formula & space group & method & remark & result \\
\hline
rhombohedral AuK$_3$S$_2$ & No. 167 & DFT (r2SCAN) & doubtful & hole eff. mass (directional harmonic avg.) 3.157 m0 \\
cubic SnSrBa & No. 216 & TASK & - & hole eff. mass (directional harmonic avg.) 0.762 m0 \\
rhombohedral SnPbSSe & No. 160 & TASK & doubtful & hole eff. mass (directional harmonic avg.) 0.110 m0 \\
monoclinic ordered CdSiP$_{1.5}$Sb$_{0.5}$ & No. 5 & TASK & - & hole eff. mass (directional harmonic avg.) 0.241 m0 \\
trigonal PbBaSO$_6$ & No. 149 & DFT (LDA) & - & hole eff. mass (directional harmonic avg.) 3.920 m0; Hill shear modulus 37.59 GPa; Hill-averaged Young's modulus 100.7 GPa; c$_{11}$ 202.5 GPa; c$_{12}$ 124.0 GPa \\
trigonal ordered Mg$_{0.375}$Zn$_{0.625}$S$_{0.625}$Te$_{0.375}$ & No. 156 & DFT (r2SCAN) & - & hole eff. mass (directional harmonic avg.) 0.394 m0 \\
Cd5SeTe4 & I-4 & DFT (PBEsol) & - & hole eff. mass (directional harmonic avg.) 0.136 m0; Hill shear modulus 14.37 GPa; Hill-averaged Young's modulus 38.80 GPa; c$_{11}$ 58.93 GPa; c$_{12}$ 33.26 GPa \\
triclinic Se$_5$S$_3$ & No. 1 & r²SCAN+D3(BJ) & - & hole eff. mass (directional harmonic avg.) 0.892 m0; highest Γ-point phonon frequency of the simulation cell 417.2 cm^-1; alloy formation energy referenced to the C2221 phases of sulfur and selenium 23.17 meV/atom \\
tetragonal CuNa$_2$SbS$_4$ & No. 121 & hybrid DFT (HSE06) & doubtful & hole eff. mass (directional harmonic avg.) 1.129 m0 \\
cubic Mg$_3$AsCl$_3$ & No. 221 & DFT (PBEsol) & doubtful & hole eff. mass (directional harmonic avg.) 0.607 m0 \\
monoclinic ZnCaSrTeO$_6$ & No. 8 & r²SCAN+D3(BJ)-ATM & doubtful & hole eff. mass (directional harmonic avg.) 1.301 m0 \\
RaPbSO6 & P312 & mTASK & doubtful & hole eff. mass (directional harmonic avg.) 4.621 m0 \\
NaLiZnSe2 & P3m1 & TASK & - & hole eff. mass (directional harmonic avg.) 0.738 m0 \\
tetragonal barium triselenide & No. 127 & DFT (r2SCAN) & - & hole eff. mass (directional harmonic avg.) 0.698 m0; ΔE relative to P$\bar{4}$21m 97.67 meV/atom \\
tetragonal AuBa$_4$LiC$_2$O$_{10}$ & No. 121 & DFT (PBEsol) & - & hole eff. mass (directional harmonic avg.) 3.994 m0; Hill shear modulus 33.19 GPa; Hill-averaged Young's modulus 86.59 GPa; c$_{11}$ 143.0 GPa; c$_{12}$ 46.23 GPa \\
monoclinic Zn$_3$LiTlO$_4$ & No. 8 & DFT (r2SCAN) & - & hole eff. mass (directional harmonic avg.) 0.875 m0 \\